W (110), bare, H2O adsorbed on a full inhibitor layer of aniline (bound by aniline → C6H6N* + ½ H2; 2.7 per nm²), 1.48 nm² cell by transition-state theory on r2SCAN+rVV10 (remark: this method missed its lab check on layers' densities and losses) -> kB T² d ln k_des/dT for molecular desorption at 250 °C 0.32 eV, lg(A/s⁻¹) for desorption of the undissociated molecule, T = 250 °C 15.2, log10 k_des (k_des in s⁻¹) for desorption of the intact molecule at 150 °C 11.4, log10 k_des (k_des in s⁻¹) for desorption of the intact molecule at 250 °C 12.1, log10 k_des (k_des in s⁻¹) for desorption of the intact molecule at 350 °C 12.6, log10 k_des (k_des in s⁻¹) for desorption of the intact molecule at 450 °C 12.9
amorphous SiO2 with 4.1 OH per 100 Å² of surface, H2O adsorbed on a full inhibitor layer of trimethoxy(phenyl)silane (bound by SiPh(OMe)3 + H* → SiC8H11O2* + CH4O; 2.1 per nm²), 1.45 nm² cell by r2SCAN+rVV10 (remark: this method missed its lab check on layers' densities and losses; one patch of a glass that a learned potential made; the slab has a lower form) -> molecular adsorption energy (negative if bound) -0.75 eV